{"formula": "Pd15P2", "sg": "#148", "xc": "RPBE//rev-vdW-DF2", "remark": "not checked against measurements; counts from a falsely ferromagnetic state of an element", "harmonic enthalpy of formation at 298 K (from solid Pd and black phosphorus) [eV/atom]": -0.261}
{"formula": "O vacancy in amorphous In–Zn–O with a cation ratio In:Zn of 1:1", "case": "sample #5, 162 atoms", "xc": "r2SCAN + transition-state theory", "remark": "a learned potential made the glass; not checked against measurements; corrected for the glass's own relaxation", "activation energy of the defect's diffusivity (charge +2, 100 to 400 °C) [eV]": 1.09, "log10 of the diffusivity's Arrhenius prefactor in cm²/s (charge +2, 100 to 400 °C)": -3.0}
{"formula": "(0001) surface of β-Si3N4 with NH2 and NH coverages of 6.0 and 6.0 nm⁻²", "case": "Hf atom (in C3H9HfO3; bonded to 3 O, and to 4 N of the surface) of the adsorbed product of the step N-H* + Hf(OMe)4 → N-Hf(OMe)3* + MeOH, surface concentration Γ = 0.67 nm⁻²", "xc": "r2SCAN ΔSCF on r2SCAN+rVV10 geometries", "remark": "not checked against measurements; the product may have lower forms; less sure for a transition metal in a compound", "core-level Hf 4f7/2 binding-energy shift (relative to Hf bonded to 4 O in gaseous Hf(OMe)4) [eV]": -2.00, "initial-state part of the Hf 4f7/2 shift (relative to Hf bonded to 4 O in gaseous Hf(OMe)4) [eV]": -0.61, "final-state (screening) part of the Hf 4f7/2 shift (relative to Hf bonded to 4 O in gaseous Hf(OMe)4) [eV]": -1.39}
{"formula": "non-crystalline InGaZnO4", "case": "In atom (bonded to 6 O; 3.66 Å from the defect) at interstitial H (charge +1; as a hydroxyl; nearest metals Ga at 2.4 Å, In at 2.5 Å, In at 2.7 Å, In at 2.9 Å and In at 3.0 Å)", "xc": "LAK on r2SCAN geometries", "remark": "such values missed their lab check, which had only other elements; a learned potential made the glass", "quadrupole coupling C_Q of ¹¹⁵In [MHz]": 164}
{"formula": "Al/Rh-terminated RhAl(110) with one Rh atom 0.2 Å below the surface replaced by Zn", "xc": "BEEF-vdW on rescaled rev-vdW-DF2 geometries", "remark": "the same calculation in rev-vdW-DF2 missed its lab check on pure metals", "substitution energy (Zn taken from solid Zn, Rh returned to solid Rh) [eV]": 1.12, "segregation energy (from the like site 4.3 Å deep, negative if this site is favored) [eV]": -1.50}
{"formula": "gaseous GaHI⁺", "case": "singlet, cation of: hydridoiodogallium", "xc": "ωB97X-D3(BJ)", "harmonic wavenumber (mode 1 of 4 in ascending order) [cm-1]": 328, "harmonic wavenumber (mode 2 of 4 in ascending order) [cm-1]": 446, "harmonic wavenumber (mode 3 of 4 in ascending order) [cm-1]": 447, "harmonic wavenumber (mode 4 of 4 in ascending order) [cm-1]": 2165}
{"formula": "the reaction CH3CHOH* → CH2CHOH* + H* on Ru(0001)", "xc": "optB88-vdW//rev-vdW-DF2", "remark": "not checked against measurements", "reaction energy (each species adsorbed separately) [eV]": -0.31}
{"formula": "rhombohedral-stacked bilayer BN (Ab Bc from bottom to top)", "case": "out-of-plane pressure of 2 GPa, stacking labeled bottom to top, anions in uppercase", "xc": "HSE06 on r2SCAN+rVV10 geometries", "remark": "not checked against measurements", "valence band maximum relative to the vacuum above (at K) [eV]": -6.482, "share of the valence band maximum on layer 1 from the bottom [%]": 100, "share of the valence band maximum on layer 2 from the bottom [%]": 0.00, "conduction band minimum relative to the vacuum above (at M) [eV]": -0.718, "share of the conduction band minimum on layer 1 from the bottom [%]": 37, "share of the conduction band minimum on layer 2 from the bottom [%]": 63}
{"formula": "aqueous cleavage of the Si-N bond of Si(OH)2-NH in the ring Si(OH)2NH(SiH2NH)2 (a cluster model of silicon nitride) by HF with H3O⁺", "case": "associative mechanism, 3 additional explicit waters, preformed etchant complex at 1 mol/L", "xc": "ωB97M-V/SMD//B3LYP-D4", "remark": "this method missed its lab check; no saddle was found, so a constrained structure stands in for it", "electronic energy of the third transition state relative to the separated reactants (Si-N breaks) [kJ/mol]": -90.9}
{"formula": "second transition state in the aqueous cleavage of the Si-H bond of SiH2(GeH3)-H (a cluster model of SiGe) by OH⁻", "case": "3 further explicit waters, etchant at 1 mol/L, associative path; at this point: Si-H breaks", "xc": "B3LYP-D4/C-PCM", "Si-H distance (bond to the leaving group) [Å]": 2.308, "magnitude of the imaginary frequency [cm-1]": 230}
{"formula": "Zn-Hf co-doped wurtzite AlN with 8.33% Zn and 8.33% Hf on the cation sites", "case": "(0001) film, +1% biaxial strain, one Al40Zn4Hf4N48 SQS, single-domain", "xc": "LDA", "remark": "not checked against measurements", "piezoelectric constant e33 [C/m²]": 2.17, "piezoelectric constant e31 [C/m²]": -0.67, "piezoelectric constant e15 [C/m²]": -0.28, "piezoelectric constant e31,f of a clamped film [C/m²]": -1.60}
{"formula": "non-crystalline Al2O3 with 7.2 surface OH groups per square nanometer", "case": "reaction C3H9OSi* + H2 → C3H10OSi + H* at a full inhibitor layer of (diethylamino)trimethylsilane (bound by SiMe3(NEt2) + H* → SiC3H9* + C4H11N; 2.7 per nm²), 1.11 nm² slab cell, gas phase at 10 Pa", "xc": "transition-state theory on r2SCAN+rVV10", "remark": "this method missed its lab check on layers' densities and losses; one patch of a glass that a learned potential made; the slab has a lower form", "log10 of the net rate per site in s⁻¹, ignoring competing reactions (150 °C)": -19.4, "log10 of the net rate per site in s⁻¹, ignoring competing reactions (250 °C)": -14.2, "log10 of the net rate per site in s⁻¹, ignoring competing reactions (350 °C)": -11.0, "log10 of the net rate per site in s⁻¹, ignoring competing reactions (450 °C)": -9.0}